First-principles data

Within HSE06 on r2SCAN geometries, a Zn atom (neighbours O at 1.95, 1.97 and 1.98 Å; nearest metal Zn at 2.69 Å; 1.92 Å from the defect) at an O vacancy (charge +1; the missing O was bonded to 2 In and 2 Zn; nearest metals Zn at 1.9 Å, In at 2.2 Å, In at 2.3 Å, Zn at 2.5 Å and Zn at 3.2 Å) in amorphous InGaZnO4 (cooled at 270 K/ps) (remark: not checked against measurements; a learned potential made the glass; the isotropic part lacks core polarization; this form is never the stable one in HSE06) is found to have an isotropic ⁶⁷Zn hyperfine coupling of 141 MHz, a principal ⁶⁷Zn hyperfine value (smallest in size) of 134 MHz, a principal ⁶⁷Zn hyperfine value (middle in size) of 135 MHz and a principal ⁶⁷Zn hyperfine value (largest in size) of 154 MHz.